Computed values

Si_Al near the a-Al<sub>2</sub>O<sub>3</sub>/a-SiO<sub>2</sub> interface, at a depth of 1.7 Å in amorphous Al<sub>2</sub>O<sub>3</sub> from interface 2, 4-fold coordinated by O by HISS (remark: one site in one model; a metastable level in HSE06; includes a wider rearrangement of the stack; not converged with the cell's size; an unsure charge correction; the same calculation in HSE06 missed its lab check) → E(0/-1) − E<sub>V</sub>, with E<sub>V</sub> of amorphous Al<sub>2</sub>O<sub>3</sub> 4.38 eV